DFT results

Calculations on RuO4 adsorbed on NH2/OH/NH-terminated amorphous Si2N2O (1.7, 3.4 and 3.4 groups/nm², respectively) (1.18 nm² cell, gas at 10 Pa) with transition-state theory on HSE06-D3(BJ)//r²SCAN+rVV10 (remark: not checked against measurements; an electron probably moves on adsorption; one patch of a glass that a learned potential made; the slab has a lower form) yield a log10 θeq of the intact molecule at 250 °C, neglecting reactions of -6.8.

With rev-vdW-DF2, we obtain for CH3CH2CH2C(ads) → CH3CH2CHC(ads) + H(ads) on Al-terminated Al3Ti(110) (remark: not checked against measurements) a reaction energy with each species adsorbed separately of 0.26 eV.